First-principles data

BaAuRhP2 in I-4m2 was studied in PBEsol+DMFT, where its calculated band gap equals 0.0 eV. TiNi2In in P4/mmm was studied in DFT-LDA, where its calculated band gap equals 0.0 eV. Within sX-LDA, monoclinic disilver carbonate is found to have a calculated band gap of 1.9 eV. Experimentally, it has a band gap of 2.5 eV (monoclinic). C4H8N2S2 in C2/c (external pressure of 4 GPa) was studied in rVV10, where its calculated band gap equals 3.2 eV. BaSr2CaHf2Ti2O12 in R3m was studied in HSE06 hybrid DFT, where its calculated band gap equals 4.1 eV. Within r2SCAN meta-GGA, Co2BiCu2In in P3m1 is found to have a calculated band gap of 0.0 eV. Ga2AlB2As5 in Cm (+0.5% (010) biaxial strain) was studied in AK13, where its calculated band gap equals 1.4 eV. Within HSE06 hybrid DFT, LiLu2OsO6 in P21/c (same cell size and shape as LiLa2OsO6) is found to have a calculated band gap of 2.3 eV. Ta6FeP2 in P-62m (+2.25% shear, axes [1-100] and [11-20]) was studied in r²SCAN+SOC, where its calculated band gap equals 0.0 eV. Within rev-vdW-DF2, WMo3S7Te in Pm is found to have a calculated band gap of 0.7 eV. ordered Hg0.4Zn0.6S0.2Se0.8 in R3m was studied in PBEsol+D3(BJ), where its calculated band gap equals 0.2 eV. HfFe2O in Cmmm (FM configuration) was studied in HLE17, where its calculated band gap equals 0.0 eV. Within HSE06 hybrid DFT, Ca2Co3Cd in R-3m (++− spin pattern) is found to have a calculated band gap of 0.0 eV. ordered Cd0.25Mg0.75S0.5Te0.5 in R3m was studied in DFT (PBEsol), where its calculated band gap equals 0.7 eV. Within OFR2, W2Ru5Pt in Amm2 is found to have a calculated band gap of 0.0 eV. Within PBEsol+DMFT, CrMnSb2O8 in Cmmm is found to have a calculated band gap of 1.5 eV. Li2Ba2BiSb in Imma was studied in HSE06 hybrid DFT, where its calculated band gap equals 0.7 eV. Within TASK, PbZn2O3 in Immm (external pressure of 2.5 GPa) is found to have a calculated band gap of 2.6 eV. Ba2Lu2O5 in Ima2 was studied in SCAN, where its calculated band gap equals 2.5 eV. Li2SnI4 in P1 (ordered, space group P1, 62% unlike pairs) was studied in HSE12, where its calculated band gap equals 2.7 eV. C3H5N9 in P-1 (+1.5% (001) biaxial strain) was studied in HSEsol, where its calculated band gap equals 4.6 eV. Within DSH, KClF6 in R-3m (+1.6% (11-20) biaxial strain) is found to have a calculated band gap of 7.1 eV. Within r²SCAN+SOC, VCo in Pm-3m (+3% strain applied along the [111] axis) is found to have a calculated band gap of 0.0 eV. GeCu2O4 in C2/c was studied in HSE06 hybrid DFT, where its calculated band gap equals 3.2 eV. ordered PbCd2S0.5Se2.5 in P3m1 was studied in SOGGA11, where its calculated band gap equals 1.4 eV. Within HSEsol, PbH3Br in Cmc21 is found to have a calculated band gap of 4.1 eV. Within r2SCAN meta-GGA, BaPbAl4S8 in P422 (+1.5% biaxial strain in the (100) plane) is found to have a calculated band gap of 3.4 eV. Sc2AsTe in R-3m (+2% strain applied along the [11-20] axis) was studied in r2SCAN meta-GGA, where its calculated band gap equals 0.0 eV. CoPSe (cobalt phosphoselenide) in P213 (same cell size and shape as CoPS) was studied in CAM-B3LYP, where its calculated band gap equals 4.4 eV. ordered Ga0.875Al0.125Te0.125Se0.875 in P3m1 (+1% strain applied along the [1-100] axis) was studied in HSE06+D3, where its calculated band gap equals 1.5 eV. Within HSE06+D3, CO2 (carbon dioxide) in Pbcn is found to have a calculated band gap of 8.3 eV. Within MS-B86bl, NiCuAl2 in Imm2 (+3% biaxial strain in the (001) plane, other dimensions held) is found to have a calculated band gap of 0.0 eV.